r²SCAN-D4//ωB97X-D3(BJ) predicts that the gas-phase dissociative electron attachment e⁻ + In(NCO)3 → In(NCO)2⁻ + NCO (remark: not checked against measurements) has a 0 K thermochemical threshold energy of -0.09 eV.